Computed values

With r2SCAN meta-GGA, we obtain for the (010) surface of PtPdSi2 [P21/m] (5.3 Å film) an average DOS within approximately ±0.2 eV of the Fermi level of 0.366 states/eV per atom.
With DFT (PBEsol), we obtain for a two-dimensional crystal of PdNb2Se3S3 an average DOS within approximately ±0.4 eV of the Fermi level of 0.199 states/eV per atom and an alloy formation energy referenced to the corresponding PdNb2S6 and PdNb2Se6 sheets of -3.801 meV per atom.
Calculations on AlCu [P-6m2, no. 187] with LAK (remark: doubtful) yield an average DOS within approximately ±0.4 eV of the Fermi level of 0.200 states/eV per atom.
With DFT (PBE), we obtain for the (100) face of ordered SrZr0.5Ti0.5O3 [I4/m, no. 87] (8.5 Å film) a conduction band minimum below the vacuum level of 3.07 eV.